Simulation summary

crystal & space group & system & method & remark & result \\
\hline
intermetallic WCu$_{6}$Sn & P4/mmm, tetragonal & - & optB86b-vdW & - & electronic DOS in a window of about ±0.2 eV centered on the Fermi energy 0.366 states/eV per atom \\
vanadium carbide & Cmcm, orthorhombic & on the lattice of VB & DFT-PBEsol & - & electronic DOS in a window of about ±0.2 eV centered on the Fermi energy 0.760 states/eV per atom; ⟨v$_{F}$⟩ 3.721 10⁵ m/s; polarization-averaged intraband plasma energy 6.301 eV; ρ × λ (directional average) 5.631 10⁻¹⁶ Ω m² \\
intermetallic Sr$_{2}$PtAu & Amm2, orthorhombic & - & DFT-r2SCAN & - & electronic DOS in a window of about ±0.2 eV centered on the Fermi energy 0.372 states/eV per atom; ⟨v$_{F}$⟩ 6.228 10⁵ m/s \\
intermetallic VRuCuAu & Pmmm, orthorhombic & - & DFT-r2SCAN & doubtful & electronic DOS in a window of about ±0.2 eV centered on the Fermi energy 0.415 states/eV per atom; ⟨v$_{F}$⟩ 3.322 10⁵ m/s; spin polarization near E$_{F}$ 73.23 %; maximum site-projected spin moment 1.528 μB \\
intermetallic TiPtHg & P4/nmm, tetragonal & on the lattice of TiPtAu & vdW-DF2 & - & electronic DOS in a window of about ±0.2 eV centered on the Fermi energy 0.959 states/eV per atom \\
ScZr4Tl & Cmmm & - & WC & - & electronic DOS in a window of about ±0.2 eV centered on the Fermi energy 1.110 states/eV per atom \\
intermetallic HfTiMoPd & P4mm, tetragonal & - & TM & - & electronic DOS in a window of about ±0.2 eV centered on the Fermi energy 0.688 states/eV per atom; ⟨v$_{F}$⟩ 3.688 10⁵ m/s \\
intermetallic PdRh$_{2}$Zn & I$\bar{4}$m2, tetragonal & - & LAK & - & electronic DOS in a window of about ±0.2 eV centered on the Fermi energy 0.962 states/eV per atom; ⟨v$_{F}$⟩ 2.330 10⁵ m/s \\